Computed values

| crystal | case | functional | remark | ¹⁷⁷Hf Fermi contact hyperfine interaction [MHz] | dipolar ¹⁷⁷Hf hyperfine coupling constant T (A∥ = a_iso + 2T) [MHz] |
|---|---|---|---|---|---|
| ferroelectric orthorhombic hafnium dioxide | (Va_O–C_O) defect complex, charge +1, spin 1/2, on the O site with 4 Hf at a mean 2.18 Å and the O site with 4 Hf at a mean 2.18 Å, about C1 symmetry, nucleus: Hf with 5 O at 2.04 to 2.20 Å and 1 C at 2.18 Å, 2.18 Å from the atom with the most spin | DD-PBE0 on HSE06 geometries | this charge is never the stable one; the electron may be partly the host's own; the isotropic part lacks core polarization | -22.3 | 1.01 |